Computed values

At the rev-vdW-DF2//r²SCAN+rVV10 level, the ligand transfer Cl* + Hacac → acac* + HCl, which hands acac to a top Ga atom (originally bonded to 3 N and 2 Cl) on GaN(0001) with three Cl for every four top Ga atoms (1.05 nm² surface cell) (remark: not checked against measurements; the polar slab has an unscreened field) shows an adsorption energy before reaction (negative if bound) of -0.40 eV.
According to r²SCAN+rVV10, the etch step (*O)2SiF2 + CH3F(g) → (*O)SiF3 + *OCH3 (CH3F breaking the Si-O back bond; once the site has reacted with 1 HF) on amorphous SiO2 with 4.1 F per nm² (at the Si that starts bonded to F at 1.56, F at 1.57, O at 1.60 and O at 1.60 Å, whose 1.60 Å bond breaks, 1.45 nm² cell) (remark: one patch of a glass that a learned potential made; one site of one small amorphous model; the surface is metastable, as it has a lower form) has a Si-F distance at the transition state (a bond that the reaction forms) of 1.71 Å, a O-C distance at the transition state (a bond that the reaction forms) of 2.17 Å, a F-C distance at the transition state (a bond that the reaction breaks) of 2.16 Å, a Si-O distance at the transition state (a bond that the reaction breaks) of 1.72 Å and a lower bound on the transition state's imaginary frequency of 435 cm-1.